Calculated properties

We ran rVV10 on trigonal ordered In0.875Ga0.125Se0.625S0.375 (space group P3m1) and found that its C44 is 7.97 GPa and its Poisson's ratio from the Hill-averaged bulk and shear moduli is 0.297.
When B2 VRu is calculated with DFT (r2SCAN), the C44 is 103.8 GPa, the Poisson's ratio from the Hill-averaged bulk and shear moduli is 0.356, the longitudinal acoustic velocity (polycrystalline average) is 6.414 km s⁻¹, the polycrystalline transverse sound velocity is 3.033 km s⁻¹ and the ΘD (elastic) is 428.2 K.
We ran PET-OMat-S (machine-learned potential) on trigonal Co3Ni2 (space group P-3m1) and found that its C44 is 71.22 GPa, its Poisson's ratio from the Hill-averaged bulk and shear moduli is 0.270, its longitudinal acoustic velocity (polycrystalline average) is 5.605 km s⁻¹, its polycrystalline transverse sound velocity is 3.144 km s⁻¹ and its ΘD (elastic) is 471.4 K.
We ran DFT (PBEsol) on tetragonal TiGe2 (space group I4/mmm) (keeping the MoGe2 lattice) and found that its C44 is 114.0 GPa.
When rhombohedral Nb3W2Mo2 (space group R-3m) is calculated with PET-OMat-S (machine-learned potential), the C44 is 88.56 GPa, the Poisson's ratio from the Hill-averaged bulk and shear moduli is 0.350, the longitudinal acoustic velocity (polycrystalline average) is 5.295 km s⁻¹, the polycrystalline transverse sound velocity is 2.545 km s⁻¹ and the ΘD (elastic) is 332.4 K.
We ran PET-OMat-S (machine-learned potential) on tetragonal Ti2MnRh2CoAl2 (space group P-4m2) and found that its C44 is 96.49 GPa, its Poisson's ratio from the Hill-averaged bulk and shear moduli is 0.283, its longitudinal acoustic velocity (polycrystalline average) is 6.435 km s⁻¹, its polycrystalline transverse sound velocity is 3.540 km s⁻¹ and its ΘD (elastic) is 494.6 K.
When tetragonal ScBiTe (space group P4/nmm) is calculated with PET-OMAD-S (machine-learned potential), the C44 is 19.57 GPa, the Poisson's ratio from the Hill-averaged bulk and shear moduli is 0.299, the longitudinal acoustic velocity (polycrystalline average) is 3.559 km s⁻¹, the polycrystalline transverse sound velocity is 1.905 km s⁻¹ and the ΘD (elastic) is 212.8 K.
We ran SevenNet-l3i5 (machine-learned potential) on Mn4Ga2GeC (space group P-3m1) and found that its C44 is 67.86 GPa, its Poisson's ratio from the Hill-averaged bulk and shear moduli is 0.299, its longitudinal acoustic velocity (polycrystalline average) is 4.449 km s⁻¹, its polycrystalline transverse sound velocity is 2.381 km s⁻¹ and its ΘD (elastic) is 341.1 K.
We ran PET-OMat-S (machine-learned potential) on tetragonal UAg2Si2 (space group I4/mmm) and found that its C44 is 53.39 GPa, its Poisson's ratio from the Hill-averaged bulk and shear moduli is 0.292, its longitudinal acoustic velocity (polycrystalline average) is 4.284 km s⁻¹, its polycrystalline transverse sound velocity is 2.322 km s⁻¹ and its ΘD (elastic) is 292.3 K.
When Cd3PrBi2 (space group P-3m1) is calculated with MACE-MPA-0 (machine-learned potential), the C44 is 15.98 GPa, the Poisson's ratio from the Hill-averaged bulk and shear moduli is 0.374, the longitudinal acoustic velocity (polycrystalline average) is 2.645 km s⁻¹, the polycrystalline transverse sound velocity is 1.186 km s⁻¹ and the ΘD (elastic) is 131.0 K.
When IrRhZnGa (space group F-43m) is calculated with DFT (PBEsol), the C44 is 117.1 GPa, the Poisson's ratio from the Hill-averaged bulk and shear moduli is 0.310, the longitudinal acoustic velocity (polycrystalline average) is 5.224 km s⁻¹, the polycrystalline transverse sound velocity is 2.743 km s⁻¹ and the ΘD (elastic) is 384.7 K.
We ran MACE-MPA-0 (machine-learned potential) on rhombohedral IrCo4Al2 (space group R3m) and found that its C44 is 75.97 GPa, its Poisson's ratio from the Hill-averaged bulk and shear moduli is 0.301, its longitudinal acoustic velocity (polycrystalline average) is 5.629 km s⁻¹, its polycrystalline transverse sound velocity is 3.002 km s⁻¹ and its ΘD (elastic) is 430.1 K.